{"compound": "reduced-density amorphous InGaZnO₄ (ρ = 5.24 g cm⁻³)", "system": "Ga atom (bonded to 5 O at 1.83 to 2.15 Å), defect-free, melt-quenched sample 7", "method": "r2SCAN with semicore states", "remark": "such values missed their lab check; a learned potential made the glass", "⁷¹Ga quadrupolar coupling constant C_Q [MHz]": -14.2}